DFT results

HSE06 on r2SCAN geometries gives an O atom (neighbours Ga at 1.87 Å (which has 4 O), In at 2.11 Å (4 O), In at 2.13 Å (5 O); 3.18 Å from the defect) at an O vacancy (charge +1; the missing O was bonded to 3 In and 1 Ga; nearest metals In at 2.0 Å, In at 2.3 Å, In at 2.5 Å, Ga at 2.7 Å and Zn at 3.5 Å) in reduced-density amorphous InGaZnO₄ (ρ = 4.75 g cm⁻³) (remark: a learned potential made the glass; this form is never the stable one in HSE06) a s-orbital spin population in the atom's PAW sphere of 0.005 electrons and a p-electron spin moment of the atom within its PAW sphere of 0.064 electrons.